We ran PBE0-D3(BJ)/SMD//B3LYP-D4 on the aqueous oxidation of the Si-Si bond of SiH(OH)-SiH2 in the ring SiH(OH)(SiH2)3 (a cluster model of amorphous silicon) by HO2⁻ (3 further explicit waters, etchant at 1 mol/L, multistep oxidation) (remark: this method missed its lab check) and found that its maximum Gibbs energy rise from the reactants or any on- or off-path minimum to a later transition state at 25 °C is 30.7 kJ mol⁻¹.
When the first transition state in the aqueous cleavage of the Si-C bond of Si(OH)2-CH2 in the ring Si(OH)2CH2(SiH2CH2)2 (a cluster model of SiC or SiCO) by HF2⁻ (3 further explicit waters, etchant at 1 mol/L, associative path; at this point: Si-F forms) is calculated with B3LYP-D4/C-PCM, the interatomic distance r(Si-C) for the bond to the departing group is 1.864 Å, the imaginary frequency magnitude is 128 1/cm, the length of the forming Si–F bond is 2.336 Å and the forming bond–leaving group bond angle is 81 °.
When randomly distributed substitutional Pd on Al sites in aluminium (Al) (Fm$\bar{3}$m) (concentration of 2.9 per 100 host sites) is calculated with DFT (PBEsol), the g(E$_{F}$), electronic density of states per atom at the Fermi level is 0.40 states/(eV atom).
When AsH$_{3}$ adsorbed on a bare AlN(10$\bar{1}$0) slab (coverage 1.08 per nm², reacted: split into AsH2 (on Al) and H (on N), 1 As-H bond opened) is calculated with rev-vdW-DF2//r2SCAN+rVV10 (remark: not checked against measurements; other products may be lower), the reactive chemisorption energy, gas-phase reference (negative = exothermic) is -1.92 eV.
When the O$_{\mathrm{As}}$-N$_{\mathrm{As}}$ associate in zinc-blende gallium monoarsenide (charge 0, spin 1/2, about Cs symmetry, nucleus: As with 4 Ga at 2.44 to 2.55 Å, 2.55 Å from the atom with the most spin, mean of 2 alike) is calculated with DD-PBE0 on HSE06 geometries (remark: this charge is never the stable one; the isotropic part lacks core polarization), the ⁷⁵As isotropic hyperfine coupling constant a$_{iso}$ is 141 MHz and the axial component T of the As-75 hyperfine tensor (A∥ = a$_{iso}$ + 2T) is 22.1 MHz.
When a Zn atom (bonded to 3 O; to 4 O without the defect; 2.24 Å from the defect) at an O vacancy (charge +2; the missing O was bonded to 4 Zn; nearest metals Zn at 2.2 Å, Zn at 2.2 Å, Zn at 2.3 Å, Zn at 2.6 Å and In at 2.9 Å) in a-InZnO (In:Zn = 1:5) is calculated with r2SCAN meta-GGA (remark: such values missed their lab check; a learned potential made the glass), the ⁶⁷Zn C_Q is 44.9 MHz and the electric-field-gradient (EFG) asymmetry η is 0.56.
We ran r2SCAN+rVV10 on the reaction Cl* → Cl(g) (desorption of a radical) at a surface C atom on diamond(001)-2×1 with the rest of the surface covered by H (H bonded to a neighbouring C, A = 1.01 nm² per cell) (remark: not checked against measurements) and found that its reaction energy for desorption is 3.92 eV.
We ran r2SCAN+rVV10 on the etch step COF2(g) → COF (on 1 As) + F (on 1 In) (COF2 breaking its C-F bond) on clean In$_{0.5}$Ga$_{0.5}$As(110) surface (in-plane cell area of 1.46 nm²) (remark: the alloy is an ordered stand-in; charges from the smooth valence density) and found that its Σq_Bader (gas-derived atoms, products adsorbed) is -1.11 e.
When an H that isn't a hydroxyl's at an O vacancy holding one H (charge 0; with one electron trapped on metals) in a-GaZnO (Ga:Zn = 1:2) is calculated with HSE06 on r2SCAN geometries (remark: not checked against measurements; a learned potential made the glass; such forms are almost never the stable ones; some sites may ionize in a larger cell; some sites aren't minima in HSE06), the mean ¹H A$_{iso}$ over 24 sites is 53 MHz, the min a$_{iso}$(¹H) over 24 sites is 0.0 MHz, the maximum ¹H Fermi contact term among 24 sites is 277 MHz, the ¹H isotropic HFCC std. dev. (1σ, 24 sites) is 69 MHz, the a$_{iso}$(¹H), mean of 4 sites with 1 Ga bonded is 53 MHz and the A$_{iso}$, ¹H (mean, 11 sites bonded to 1 Ga and 1 Zn) is 33 MHz.
When Se on O's site in bixbyite In2O3 (Ia-3) (net spin 0 μB at charge +2 and 1 μB at charge +1) is calculated with HSE06 hybrid DFT (remark: one charge is never the lowest (negative U); such energies were too low in their lab check), the E$_{abs}$ for electron photoemission to the conduction band from q = +1 (vertical) is 2.43 eV.
We ran r2SCAN on r2SCAN+rVV10 geometries on Lu in place of Al at the 180° domain wall on (10-10) in wurtzite AlN (the zigzag inversion boundary IDB*, charge 0, one defect per 185 Å² of wall, wall moving held flat) (remark: not checked against measurements) and found that its domain-wall step barrier through the defect, easier direction is 5.980 eV, its ΔE‡ of the domain-wall step through the defect, harder direction is 6.098 eV, its ΔE$_{barrier}$ for the DW to pass the defect, overall, easier direction is 6.059 eV, its overall energy barrier for the domain wall to pass the defect, harder direction is 6.098 eV and its pristine-wall migration barrier for the same area of wall is 6.017 eV.
When the etch step (*Ge)GeH2F → *GeF + GeH2(g) (GeH2 leaving) on Ge(111) surface with each topmost Ge atom bonded to one H atom (in-plane cell area of 1.25 nm²) is calculated with HSE06-D3(BJ)//r2SCAN+rVV10 with a ωB97M-V cluster correction (remark: r2SCAN+rVV10 missed its lab check on barriers; the products lie above the transition state; the saddle covers only part of the step), the reaction barrier is 1.60 eV and the largest forward energy span between any two states of the reaction profile, including desorption is 2.23 eV.
When the Sc$_{\mathrm{Zr}}$-C$_{\mathrm{O}}$ associate in monoclinic zirconium(IV) oxide (charge 0, spin 1/2, on the O site with 3 Zr at a mean 2.09 Å, about C1 symmetry, nucleus: Sc with 6 O at 2.07 to 2.26 Å and 1 C at 2.30 Å, part of the defect, 2.3 Å from the atom with the most spin) is calculated with DD-PBE0 on HSE06 geometries (remark: transition-metal guests' couplings missed their lab check; this charge is never the stable one), the a$_{iso}$(⁴⁵Sc) is 1.22 MHz and the ⁴⁵Sc dipolar hyperfine coupling constant T (A$_{∥}$ = a$_{iso}$ + 2T) is 8.05 MHz.
When gaseous WCp2H (name: bis(cyclopentadienyl)hydridotungsten) is calculated with G0W0@ωB97X-D3(BJ)//ωB97X-D3(BJ) (remark: not checked against measurements), the binding energy of occupied level 13 counted down from the HOMO, degenerate levels counted once is 17.5 eV, the binding energy of occupied level 14 counted down from the HOMO, degenerate levels counted once is 18.0 eV, the binding energy of occupied level 15 counted down from the HOMO, degenerate levels counted once is 22.5 eV, the binding energy of occupied level 16 counted down from the HOMO, degenerate levels counted once is 26.8 eV and the binding energy of occupied level 17 counted down from the HOMO, degenerate levels counted once is 27.2 eV.
When a C atom (bonded to H and 2 C, and to Cu of the surface; one of 4 alike) of intact adsorbed CpH on bare Cu(111) (coverage 1.14 per nm²) is calculated with PBEsol ΔSCF on r2SCAN+rVV10 geometries (remark: not checked against measurements), the core-level C 1s binding-energy shift (relative to C bonded to H and 2 C in gaseous CpH, a mean over 4 such atoms, after adding the adsorbate-free surface's work function) is -1.20 eV.
When the Al(CH$_{3}$)$_{3}$* + CuI* → Al(CH$_{3}$)$_{3}$I* + Cu* reaction on the θ phase of CuAl$_{2}$, (101) surface, Al/Cu-terminated is calculated with optB88-vdW//rev-vdW-DF2 (remark: the same calculation in rev-vdW-DF2 missed its lab check; the surface itself rearranges; no saddle was found on the path; further bonds break past the saddle; the top lies below the separated reactants or products), the barrier along the proposed path, relative to the separately adsorbed reactants is 0.02 eV.
We ran binary-encounter-Bethe (BEB) theory on G0W0 levels//ωB97X-D3(BJ) on gaseous W(CO)4(PH3) (name: tetracarbonyl(phosphine)tungsten) (remark: not checked against measurements) and found that its 8 eV total electron ionisation (EI) cross-section is 0.175 Å², its 10 eV total electron ionisation (EI) cross-section is 1.43 Å², its 12 eV total electron ionisation (EI) cross-section is 2.60 Å², its 15 eV total electron ionisation (EI) cross-section is 4.48 Å², its 20 eV total electron ionisation (EI) cross-section is 9.38 Å² and its 30 eV total electron ionisation (EI) cross-section is 16.5 Å².
We ran rev-vdW-DF2 on La_Mo point defect in suspended monolayer 2H-MoTe$_{2}$ (remark: not checked against measurements) and found that its formation energy when neutral (from double-hcp La and bcc Mo) is 0.18 eV.
When the band of the rock of CH3 bonded to N (the 2nd highest in wavenumber of 3 such; 3 modes per cell) at the reacting site after the step O-H* + Hf(NMe2)4 → O-Hf(NMe2)3* + HNMe2 on Si$_{0.5}$Ge$_{0.5}$(100) with each dimer bearing OH at its Si end and H at its Ge end, on alternating sides from dimer to dimer along the row (simulation cell of 1.2 nm²) is calculated with DFT (PBEsol) (remark: one random arrangement of the alloy; the product may have lower forms), the intensity-weighted average harmonic wavenumber is 1107 1/cm.
We ran rev-vdW-DF2 on Si$_{2}$H$_{6}$ adsorbed on the (110) face of molybdenum with an existing adlayer of 2.3 acac/nm² (1.75 nm² cell, acac: acetylacetonate) (remark: it may split as it lands; the layer has a lower arrangement that the search missed) and found that its net Bader charge of the adsorbate is -0.69 e, its change in surface work function after adsorption is -0.06 eV and its wavenumber of the stiffest harmonic adsorbate mode is 2142 1/cm.
We ran r2SCAN+rVV10 on a surface Si atom (bonded to 3 Si, and to F of the adsorbate; 1.3 Å below the adsorbate-free surface's top heavy atom) beside reacted F2 (split into 2 × F (on Si)) on chlorine-passivated Si(111) surface with one Cl per outermost Si atom (adsorbed at a surface density of 0.87 × 10¹⁴ per cm²) (remark: other products may be lower) and found that its d$_{min}$(Si–Si) is 2.36 Å, its maximum bond distance r$_{max}$(Si–Si) is 2.37 Å and its Si–F bond length to the adsorbate is 1.60 Å.
When a Zn atom (bonded to 4 O; 2.91 Å from the defect) at an O vacancy with one H 3.9 Å away (charge -1; as H on metal; the missing O was bonded to 1 In and 3 Zn; the metals nearest to the vacant site are In at 1.7 Å, Zn at 1.8 Å, In at 2.4 Å, In at 2.5 Å and Zn at 3.2 Å) in a-InZnO (In:Zn = 1:2) is calculated with r2SCAN meta-GGA (remark: such values missed their lab check; a learned potential made the glass; it may ionize in a larger cell; metals trap two of the electrons, and in HSE06 such forms are almost never as stable as charge +1; includes a lasting rearrangement of the glass), the ⁶⁷Zn C_Q is 18.5 MHz and the electric-field-gradient (EFG) asymmetry η is 0.30.
We ran r2SCAN+rVV10//rev-vdW-DF2 on the loss of one H atom from adsorbed CH$_{3}$CHOH to the Ni(111) surface, leaving CH$_{3}$CHO* and H* (remark: the same calculation in rev-vdW-DF2 missed its lab check) and found that its activation barrier relative to the adsorbed reactant is 0.80 eV.
When a Si dangling bond (backed by two Si and one Ge, a centre of the Pb family) with added H near the interface of SiO$_{2}$ layer on Si$_{0.75}$Ge$_{0.25}$(001) strained to match silicon in-plane (depth in Si$_{0.75}$Ge$_{0.25}$ = 0.9 Å, relative to interface 1) is calculated with HISS (remark: one site in one model; shallow levels aren't counted; a lower structure may be missing), the charge state stable throughout the band gap of Si$_{0.75}$Ge$_{0.25}$ is 0.00 e.
We ran rev-vdW-DF2 on NiCp2 adsorbed on bare TiN(100) (coverage 0.86 per nm², intact) (remark: the same calculation in r2SCAN+rVV10 missed its lab check; partly dissociated, with a bond stretched by over 18%; at best metastable, as a reacted form is lower in r2SCAN+rVV10) and found that its energy of adsorption, negative when adsorption is favorable is -2.05 eV.
We ran r2SCAN ΔSCF on r2SCAN+rVV10 geometries on a surface O atom (bonded to H and Zn, and to Si of the adsorbate; donating an H bond to O; 0.5 Å above the adsorbate-free surface's top heavy atom) beside reacted SiH2I2 (split into SiH2 (on O) and 2 × I (on Zn)) on hydroxylated wurtzite ZnO(0001), with 5.6 bridging OH per nm² (coverage 0.92 per nm²) (remark: its lab check passed, but had no case like this; the slab has an unscreened polarization field; other products may be lower) and found that its final-state (screening) contribution to the O 1s binding energy shift from the substrate line is 1.33 eV.
When a Zn atom (with a share of the trapped electrons; neighbours O at 1.86, 2.00 and 2.21 Å; nearest metal In at 2.60 Å; 1.64 Å from the defect) at an O vacancy with one H 3.7 Å away (charge -1; as H on metal; the missing O was bonded to 1 In, 1 Ga and 2 Zn; the metals nearest to the vacant site are Zn at 1.6 Å, In at 2.0 Å, In at 2.2 Å, Zn at 2.3 Å and Ga at 3.0 Å) in amorphous indium gallium zinc oxide with an atomic ratio of In:Ga:Zn = 4:2:3 is calculated with LAK ΔSCF on r2SCAN geometries (remark: not checked against measurements; a learned potential made the glass; it may ionize in a larger cell; metals trap two of the electrons, and in HSE06 such forms are almost never as stable as charge +1; without the cell's charged background, about 0.2 eV higher per unit of positive charge), the Zn 2p XPS binding energy shift vs. the mean over Zn atoms in the defect-free film is 0.12 eV.
When the homogeneous gas-phase protolytic reaction between Sn(CH$_{3}$)(NH$_{2}$)$_{3}$ and NH$_{3}$ producing Sn(NH$_{2}$)$_{4}$ and CH$_{4}$ is calculated with transition-state theory with Eckart tunneling on PBE0-D3(BJ)//ωB97X-D3(BJ) (remark: the same calculation in ωB97M-V missed its lab check on rates), the log10 k at 100 °C (high-pressure limit, k in cm³ molecule⁻¹ s⁻¹) is -33.8, the log10 k at 200 °C (high-pressure limit, k in cm³ molecule⁻¹ s⁻¹) is -29.9, the log10 k at 300 °C (high-pressure limit, k in cm³ molecule⁻¹ s⁻¹) is -27.1 and the log10 k at 400 °C (high-pressure limit, k in cm³ molecule⁻¹ s⁻¹) is -25.1.
When a t-HfO$_{2}$ (112) slab in vacuum (P42/nmc, 8 cation layers) (orientation given for a 3.6 × 3.6 × 5.2 Å bulk cell, top and bottom each with 3 × (O exchanged for 2 F) per 36 Å²) is calculated with r2SCAN+rVV10 (remark: not checked against measurements; it may have no barrier to the lower form; only metastable), the (d_1,2 − d$_{bulk}$)/d$_{bulk}$ for cation planes numbered from the face with higher E$_{vac}$ is -5.7 %, the (d_2,3 − d$_{bulk}$)/d$_{bulk}$ for cation planes numbered from the face with higher E$_{vac}$ is 9.7 %, the (d_3,4 − d$_{bulk}$)/d$_{bulk}$ for cation planes numbered from the face with higher E$_{vac}$ is -0.7 %, the (d_4,5 − d$_{bulk}$)/d$_{bulk}$ for cation planes numbered from the face with higher E$_{vac}$ is -3.9 %, the (d_5,6 − d$_{bulk}$)/d$_{bulk}$ for cation planes numbered from the face with higher E$_{vac}$ is 3.9 % and the (d_6,7 − d$_{bulk}$)/d$_{bulk}$ for cation planes numbered from the face with higher E$_{vac}$ is 0.6 %.
We ran RPBE on r2SCAN+rVV10 geometries on one Sr atom on free-standing monolayer 1H-MoS2 with Re in place of one Mo (remark: not checked against measurements) and found that its energy barrier for passing through the monolayer from the landing site is 7.85 eV.
When Ar bound to the Ti vacancy in dititanium nitride (Ti$_{2}$N) (P4$_{2}$/mnm) (Ar with 4 N and 5 Ti neighbors) is calculated with r2SCAN meta-GGA, the smallest ħω of the three localized Ar modes in a rigid host lattice is 23 meV, the second-lowest of the three local vibrational mode energies of Ar (host atoms fixed) is 27 meV and the vibrational quantum hν of Ar in a rigid host (stiffest of three modes) is 36 meV.
When Sn–O bond scission in Sn(OH)-OSnOH, a molecular model of SnO, via acidic hydrolysis with H$_{3}$O⁺ in water (hydrolysis reaction, 3 additional explicit waters, etchant concentration 1 mol/L) is calculated with ωB97M-V/SMD//B3LYP-D4 (remark: this method missed its lab check; no saddle was found, so a constrained structure stands in for it; includes the metal's uptake of water; the metal may hold too few waters; forms with a further bridge, which can be much lower, were left out), the electronic energy of the transition state relative to the separated reactants (Sn-O forms and Sn-O breaks) is -137.6 kJ/mol.